decomposition of CH3CH2OH* into CH3CHOH* and H* over Rh(111) with MeCp preadsorbed at 1.9 × 10¹⁴ cm⁻², lateral cell area: 1.57 nm² by r²SCAN+rVV10//rev-vdW-DF2 (remark: the same calculation in rev-vdW-DF2 missed its lab check on clean surfaces' barriers; the slab's lower magnetic state isn't used; it binds differently on the clean surface; the clean surface's cell may differ in width) => change in transition-state energy from the clean surface, with both energies relative to the gas 0.13 eV
the reaction Ru(EtCp)(dmpd)* + O* → Ru(CH3C(CH)CHC(CH2)CH3)(EtCp)* + OH* on Ru(10-15) precovered with 5.9 O per nm², 1.69 nm² cell, dmpd: 2,4-dimethylpentadienyl by r²SCAN+rVV10//rev-vdW-DF2 (remark: the same calculation in rev-vdW-DF2 missed its lab check on clean surfaces' barriers; the barrier may be far too high, as the path may not begin at the reactant's lowest pose; the layer rearranges into a higher form than its reference, and a lower one may exist; the search may have missed a lower arrangement of the layer; the clean surface's cell may differ in width; it binds differently on the clean surface) => change in transition-state energy from the clean surface, with both energies relative to the gas 3.71 eV